Computed values

crystal & symmetry & case & theory & mean atomic volume [A^3/atom] \\
\hline
intermetallic Nb3Ta2Mo2 & R-3m & - & r²SCAN+SOC & 17 \\
SrZnSi & P63/mmc & - & r²SCAN-L & 24 \\
intermetallic YIr2Zn & R3m & - & HISS & 19 \\
CaCu2Si2N & Fmmm & - & OFR2 & 15 \\
W3NbRh2 & Fmm2 & - & DFT (PBEsol) & 16 \\
Cd3SnS2Te2 & P3m1 & at 6 GPa & HSE06 hybrid DFT & 28 \\
intermetallic ScAu5 & P4/mmm & - & r²SCAN-L & 19 \\
Cu6InAl & P-6m2 & - & DFT (PBEsol) & 13 \\